At the TM level, MgZn2P2 (space group P-3m1) (remark: doubtful: the cell isn't fully relaxed) shows a calculated Eg (direct) of 1.562 eV. According to HSE, tetragonal Cs2BaCl4 (space group I4/mmm) has a calculated Eg (direct) of 5.871 eV. According to HISS+SOC, trigonal Cd2Hg2SSe3 (space group P3m1) has a calculated Eg (direct) of 0.826 eV and a hole effective mass (harmonic mean over directions) of 0.203 m_0. According to HSE, trigonal Al6N5P (space group P31m) (+1.2% biaxial strain parallel to (0001)) has a calculated Eg (direct) of 4.351 eV. According to MGGAC, Cd3Se2Te (space group P3m1) has a calculated Eg (direct) of 1.323 eV. According to B1WC, tetragonal AgScTe2 (space group P-4m2) has a calculated Eg (direct) of 2.649 eV. According to HSE, KCuAl2Se4 (space group I-4) has a calculated Eg (direct) of 2.490 eV. According to HSE, tetragonal MgHgZn2S4 (space group I-42m) (in the unit cell of MgHgZn2Se4) has a calculated Eg (direct) of 2.137 eV. According to HSE, Rh2O3(II)-type In2O3 has a calculated Eg (direct) of 2.502 eV. As measured, In2O3 (cubic, Ia-3) has a band gap of 2.8 eV. At the r²SCAN level, rhombohedral Y3GaAlN5 (space group R3m) (in the unit cell of In3GaAlN5) shows a calculated Eg (direct) of 2.383 eV. According to HSE, rhombohedral ZnSe (space group R3m) has a calculated Eg (direct) of 2.460 eV. Experiment gives ZnSe (F-43m) a band gap of 2.58 eV (298 K, direct). At the DD-RSH-CAM+SOC level, monoclinic Li6YLuAs4 (space group C2/m) (+1% biaxial strain parallel to (100)) shows a calculated Eg (direct) of 0.585 eV.